Computed values

compound  space group  method  remark  mixing energy relative to SrTiO₃ and SrHfO₃ in the Pm-3m structure [meV per atom]
HfO₆Sr₂Ti  Fm-3m  WC  doubtful: it includes the strain energy of another functional's geometry  3.935